W solute at the (11-24)[1-100] symmetrical tilt grain boundary in hcp Ru, substitutional at a Ru site 1.2 Å from the GB plane, one solute per 0.65 nm²; DFT-r2SCAN (remark: this method missed its lab check); segregation energy relative to a substitutional site in bulk Ru (negative = favorable segregation): -0.05 eV